When the aqueous conversion of [Sb(H3SiO4)(OH)2] (trigonal pyramidal, singlet, ligand bound by 1 O, protonated at O ×3) to [Sb(H3SiO4)(OH)2(H2O)] (seesaw, singlet, ligand bound by 1 O, protonated at O ×3) (balanced by liquid water; ligand, in any protonation state: silicate) is calculated with PBE0-D3(BJ)/SMD//B3LYP-D4 with no outer waters (remark: not checked against measurements), the standard Gibbs energy change at 25 °C is 10.8 kJ/mol.

When an F atom (bonded to Nb; F-Nb 1.84 Å) of intact adsorbed NbF5 on bare Cu(111) slab (adsorbate coverage of 1.14 per nm²) is calculated with r²SCAN+rVV10, the height above the adsorbate-free surface's top heavy atom is 4.7 Å.

We ran DFT (r2SCAN) on Si at the Ir(111)/N-terminated wurtzite AlN(0001̄) coincidence interface (area per solute 0.77 nm², supercell with 4:3 surface cells, rotation angle 30°, in-plane strains in AlN of 1% and 1%) (remark: this method missed its lab check; an idealized interface, with no sites tried inside the AlN; the fracture surfaces are metastable) and found that its Rice-Wang change in the work of separation per solute atom (negative if embrittling) (solute on the Ir fracture surface) is -0.46 eV and its change in the work of separation per area (solute on the Ir fracture surface) is -0.10 J/m².

We ran HSE06 on r²SCAN geometries on ZnO (P63mc) with Mo on 2.78% of the Zn sites (1.2×10²¹ cm⁻³) (periodic array of neutral dopants, at the undoped r2SCAN lattice, site symmetry 3m, no spin-orbit coupling) (remark: not checked against measurements; unreliable, as the coarse k-mesh may polarize the carriers falsely) and found that its spin splitting of the valence band edge (minority minus majority) is 0.043 eV and its spin splitting of the conduction band edge (minority minus majority) is 0.315 eV.

We ran DFT (r2SCAN) on an O vacancy with added 2 H near the interface of Si4O5N2 on Si(001) (0.6 Å into the Si from interface 2) (remark: one site in one model; shallow levels aren't counted; a nearby site is lower; a lower state of another sort isn't counted) and found that its stable charge across the gap of Si is 0.00 e.

When a Si atom (bonded to 3 H and N, and to Ti of the surface) of intact adsorbed SiH3(NiPr2) on clean C54-TiSi₂(001) slab (adsorbate coverage of 0.64 per nm²) is calculated with r²SCAN+rVV10 (remark: the thin slab distorts; the surface is metastable, as it has a lower form; a bond of the surface opens), the shortest bond length Si-H is 1.50 Å, the longest bond length Si-H is 1.70 Å, the bond length Si-N is 1.74 Å, the bond length Si-Ti (to the surface) is 2.62 Å and the height above the adsorbate-free surface's top heavy atom is 2.1 Å.

We ran RPBE//r²SCAN+rVV10 on the reaction O-H* + Si2Cl6 → O-Si(SiCl3)Cl2* + HCl (first ligand exchange; SiCl3 = trichlorosilyl) on hydroxylated wurtzite ZnO(101̄0) with 3.0 terminal OH, 3.0 bridging OH and 3.0 H₂O per nm² (periodic surface cell, 1.34 nm²) (remark: not checked against measurements) and found that its reaction energy (from the separated reactants to the separated products) is 0.12 eV, its reaction energy (from the separated reactants to the adsorbed products, before desorption) is 0.37 eV and its desorption energy of the gaseous product is -0.25 eV.

We ran HSE06-D3(BJ) on r²SCAN+rVV10 geometries on a bilayer of H-MoSTe (Te-Mo-S from the bottom) on MoSe2 in AbA AbA stacking (registry given bottom first, anions in caps, strained to a shared lattice constant a) (remark: not checked against measurements; sensitive to the layer spacing, which this method didn't relax) and found that its energy relative to AbA BcB stacking is 129.45 meV per unit cell.

We ran DFT (r2SCAN) on an O atom (bonded to 2 In and 2 Zn; 3.93 Å from the defect) at an O vacancy (charge +2; the missing O was bonded to 2 In and 1 Ga; nearest metals Ga at 2.1 Å, In at 2.3 Å, In at 3.2 Å, In at 3.2 Å and Zn at 4.0 Å) in amorphous InGaZnO4 of low density (4.75 g/cm³) (remark: not checked against measurements; a learned potential made the glass; includes a lasting rearrangement of the glass; without the cell's charged background, about 0.2 eV higher per unit of positive charge; with the core hole its sign may differ) and found that its initial-state O 1s binding-energy shift (relative to its element's mean in the defect-free film) is 0.31 eV and its initial-state O 1s binding-energy shift (relative to the same atom without the defect) is 0.22 eV.

When the reactant complex of the gas-phase protolysis Sc(CH3O)2Cl + CH3OH → Sc(CH3O)3 + HCl (singlet) is calculated with ωB97X-D3(BJ), the Sc-Cl distance (bond that the reaction breaks) is 2.38 Å, the Sc-Cl Mayer bond order (bond that the reaction breaks) is 0.86, the H-O distance (bond that the reaction breaks) is 0.97 Å, the H-O Mayer bond order (bond that the reaction breaks) is 0.92, the Sc-O distance (bond that the reaction forms) is 2.21 Å and the Sc-O Mayer bond order (bond that the reaction forms) is 0.30.

When the (Si_C + Oᵢ) complex in 4H-silicon carbide in P6₃mc (lowest-energy structure taken separately for each charge) is calculated with hybrid DFT (HSE06) (remark: not checked against measurements), the lowest principal value of the elastic dipole (positive if it expands the crystal) (charge +2, Fermi level at the valence band top) is 5.5 eV, the middle principal value of the elastic dipole (positive if it expands the crystal) (charge +2, Fermi level at the valence band top) is 27.4 eV and the highest principal value of the elastic dipole (positive if it expands the crystal) (charge +2, Fermi level at the valence band top) is 40.2 eV.

We ran r²SCAN+rVV10 on ZnO in the flat-layer P6_3/mmc-type hexagonal structure (planarity imposed), 25% of cation sites occupied by Be (εxx = εyy = +2% referred to the wurtzite phase's (0001) plane, one SQS realization, Zn₃₆Be₁₂O₄₈) (remark: not checked against measurements) and found that its lattice constant a is 3.150 Å and its lattice constant c is 4.790 Å.